Simulation summary

At the r2SCAN+rVV10 level, one HF molecule on free-standing graphene with a divacancy (remark: r2SCAN+rVV10 missed its lab check on the few such cases measured; the molecule can also react with the sheet) shows a physisorption energy (negative if bound) of -0.199 eV.

According to LAK on r2SCAN geometries, an O atom (bonded to 3 In and 1 Zn; to 3 In without the defect; 3.63 Å from the defect) at an O vacancy holding one H (charge +1; as H on metal; the missing O was bonded to 3 In and 1 Zn; nearest metals Zn at 1.6 Å, In at 2.1 Å, In at 2.6 Å, Zn at 3.0 Å and In at 3.0 Å) in amorphous In-Ga-Zn oxide (In:Ga:Zn = 5:1:3) (remark: such values missed their lab check; a learned potential made the glass) has a ¹⁷O quadrupole coupling C_Q (eQV_zz/h) of 3.04 MHz.

At the HSE06 (relaxed in HSE06) level, a substitutional chlorine impurity (Cl_O) in an amorphous oxide of In and Zn in the atomic ratio 2:1 (mean of the values at the individual sites) (remark: a learned potential made the glass; not checked against measurements; some sites trap no further electrons; some of its traps are shallow in r2SCAN, and may ionise in a larger cell) shows a (+1/-1) transition level below the conduction band of -1.05 eV.

According to DFT-HSE06, Na at an interstitial site in GaAs (charge state +1) has an onsite force constant Φii of the sodium atom along any direction of 6.0 eV/Å².

According to r2SCAN+rVV10, SiMe4 adsorbed on α-quartz SiO2(0001) with 9.7 geminal silanols per nm² (molecular adsorption, coverage 0.70 nm⁻²) has a d_min(H_ads···Si_surf), nonbonded of 3.10 angstrom.

According to ωB97M-V/SMD//B3LYP-D4, the third transition state in the aqueous cleavage of the Si-N bond of Si(NH2)F2-N(SiH3)2 (a cluster model of silicon nitride) by H3PO4 (3 further explicit waters, etchant at 1 mol/L, associative path; at this point: Si-O forms) has a Si-N Wiberg bond order (bond to the leaving group) of 0.71, a partial charge on the central Si from IAO population analysis of 1.89 e, an intrinsic atomic orbital (IAO) charge of the departing nitrogen of -1.34 e and a WBI(Si–O, forming) of 0.08.

According to LAK on r2SCAN geometries, an O atom (neighbours Ga at 1.87 Å (which has 3 O), In at 2.10 Å (5 O), Zn at 2.10 Å (5 O), Ga at 2.11 Å (5 O); 3.08 Å from the defect) at an O vacancy (charge +1; the missing O was bonded to 2 Ga and 1 Zn; nearest metals Ga at 1.7 Å, Zn at 1.9 Å, In at 2.8 Å, Ga at 2.8 Å and In at 3.4 Å) in amorphous InGaZnO4 (a-InGaZnO4) (remark: a learned potential made the glass; this form is never the stable one in HSE06) has a s-orbital spin population in the atom's PAW sphere of 0.004 electrons and a np↑ − np↓ within the atomic PAW sphere of 0.058 electrons.

At the ωB97M-V//r2SCAN+rVV10 level, the reaction AsH3 → AsH2* + H* on Si0.5Ge0.5(100)-(2×1), with one Cl on each dimer atom (1.22 nm² cell) (remark: not checked against measurements; one random arrangement of the alloy) shows a ΔE, separated reactants → adsorbed products of 0.14 eV.